First-principles data

| formula | space group | system | theory | result | lab value |
|---|---|---|---|---|---|
| Y4CuSeS2 | P2/m | Te substituting for Se, 1 in 4 | r2SCAN meta-GGA | lattice constant a 6.973 Å; lattice constant b 3.926 Å; lattice constant c 7.011 Å; mean distance from the doped site to its 6 nearest neighbours 2.980 Å; change in volume per atom 1.490 % | - |
| Nb$_4$CrSi$_3$ | I4/mcm, tetragonal | - | GGA-PBEsol | lattice constant a 9.844 Å; lattice constant c 4.884 Å; density 7.128 g/cm³; mean distance to the nearest neighbour 2.533 Å; shortest distance between two atoms 2.442 Å | - |
| Nb6WCN6 | P3m1 | - | r2SCAN meta-GGA | lattice constant a 2.947 Å; lattice constant c 20.12 Å | - |
| Chevrel-phase SrMo$_6$Se$_8$ | - | - | r2SCAN meta-GGA | lattice constant a 9.654 Å; lattice constant c 12.14 Å | a = 9.51, c = 12.07 Å (rhombohedral, hexagonal axes) |
| Cd4AsSe2I | I-42m | Te substituting for Se, 1 in 8 | r2SCAN meta-GGA | lattice constant a 6.312 Å; lattice constant c 12.67 Å; mean distance from the doped site to its 4 nearest neighbours 2.828 Å; change in volume per atom 1.327 % | - |
| delafossite PdCoO2 | R-3m | W substituting for Co, 25% W | r2SCAN meta-GGA | lattice constant a 2.882 Å; lattice constant c 18.28 Å; mean distance from the doped site to its 6 nearest neighbours 1.979 Å; change in volume per atom 7.105 % | - |
| 1T-platinum disulphide | P$\bar{3}$m1, trigonal | $\mathrm{Li_{Pt}}$ defect, on 1 of 9 sublattice sites | r²SCAN+D3(BJ) | lattice constant a 3.570 Å; mean distance from the doped site to its 6 nearest neighbours 2.474 Å; change in volume per atom -4.931 % | - |
| CoAlGe | P4/nmm, tetragonal | - | r2SCAN meta-GGA | lattice constant a 3.924 Å; lattice constant c 5.481 Å | - |